Q: What does RPBE on r2SCAN+rVV10 geometries give for Ca adatom on freestanding 1T-PtSe2 (monolayer) with an isolated Pt vacancy (remark: the same calculation in r2SCAN+rVV10 missed its lab check; the atom pulls one of the sheet's from its place)?
A: The energy relative to the free atom (at the transition state for passing through) is -2.70 eV and the energy relative to an adatom on the pristine sheet (at the transition state for passing through) is -0.80 eV.

Q: What does rev-vdW-DF2 on r2SCAN+rVV10 geometries give for single Sr atom on freestanding 1H-MoS2 monolayer with two adjacent S column vacancies (four S atoms missing) (remark: the same calculation in r2SCAN+rVV10 missed its lab check)?
A: The energy relative to the free atom (at the transition state for passing through) is 0.84 eV and the energy relative to an adatom on the pristine sheet (at the transition state for passing through) is 2.15 eV.

Task: estimate the rev-vdW-DF2 on r2SCAN+rVV10 geometries result for lone Nb atom on a substrate-free pristine 1T-PtS2 single layer (remark: the same calculation in r2SCAN+rVV10 missed its lab check).
Answer: energy relative to the free atom (at the transition state for passing through) -4.73 eV

Task: estimate the HSE06+rVV10 on r2SCAN+rVV10 geometries result for lone Ca atom on a substrate-free pristine 1T-ZrS2 single layer (remark: the same calculation in r2SCAN+rVV10 missed its lab check; may not be converged).
Answer: energy relative to the free atom (at the transition state for passing through) 1.10 eV

Q: What does r2SCAN+rVV10 give for one Re atom on free-standing monolayer 1T-PtS2 with one S vacancy in the upper face (remark: this method missed its lab check; the saddle is unconfirmed)?
A: The energy relative to the free atom (at the transition state for passing through) is -1.18 eV and the energy relative to bulk Re (at the transition state for passing through) is 6.78 eV.

Task: estimate the HSE06-D3(BJ) on r2SCAN+rVV10 geometries result for one F atom on free-standing graphene with one O_4V_2 centre (a divacancy whose 4 rim atoms are O) (remark: r2SCAN+rVV10 missed the one such barrier measured; partly strain, at r2SCAN+rVV10's lattice constant).
Answer: energy relative to the free atom (at the transition state for passing through) 1.88 eV, energy relative to ½ F2 (at the transition state for passing through) 2.63 eV and energy relative to an adatom on the pristine sheet (at the transition state for passing through) 3.12 eV

Q: What does rev-vdW-DF2 on r2SCAN+rVV10 geometries give for single Fe atom on freestanding monolayer 1H-WS2 with an O_S substitutional defect in the upper face (remark: the same calculation in r2SCAN+rVV10 missed its lab check; the path crosses beside the opening)?
A: The energy relative to the free atom (at the transition state for passing through) is 0.45 eV and the energy relative to an adatom on the pristine sheet (at the transition state for passing through) is 2.40 eV.

Task: estimate the r2SCAN+rVV10 result for one Re atom on free-standing monolayer 1H-MoS2 with Nb in place of one Mo (remark: this method missed its lab check).
Answer: energy relative to the free atom (at the transition state for passing through) -0.82 eV, energy relative to bulk Re (at the transition state for passing through) 7.14 eV and energy relative to an adatom on the pristine sheet (at the transition state for passing through) 0.88 eV

Task: estimate the rev-vdW-DF2 on r2SCAN+rVV10 geometries result for one Ca atom on free-standing monolayer 1T-HfSe2 with one Se vacancy in the upper face (remark: the same calculation in r2SCAN+rVV10 missed its lab check; may not be converged).
Answer: energy relative to the free atom (at the transition state for passing through) -0.06 eV and energy relative to an adatom on the pristine sheet (at the transition state for passing through) 3.18 eV

Task: estimate the rev-vdW-DF2 on r2SCAN+rVV10 geometries result for one carbon atom on suspended defect-free monolayer 1H-WS2 (remark: r2SCAN+rVV10 missed the one such barrier measured; the top is a crossing of two spin states, not a saddle; partly strain, at r2SCAN+rVV10's lattice constant).
Answer: energy relative to the free atom (at the transition state for passing through) -1.14 eV

Task: estimate the r2SCAN+rVV10 result for one Zr atom on free-standing monolayer h-BN with a 21.8° tilt boundary of pentagons and heptagons, with N-N bonds (remark: this method missed its lab check; the highest hop lies on one face, not in the crossing).
Answer: energy relative to the free atom (at the transition state for passing through) -0.42 eV, energy relative to bulk Zr (at the transition state for passing through) 5.54 eV and energy relative to an adatom on the pristine sheet (at the transition state for passing through) 0.59 eV

Task: estimate the rev-vdW-DF2 on r2SCAN+rVV10 geometries result for one bromine atom on suspended defect-free monolayer 1H-WS2 (remark: r2SCAN+rVV10 missed the one such barrier measured; bonds of the sheet break open; new bonds form within the sheet; partly strain, at r2SCAN+rVV10's lattice constant).
Answer: energy relative to the free atom (at the transition state for passing through) 8.56 eV and energy relative to ½ Br2 (at the transition state for passing through) 9.80 eV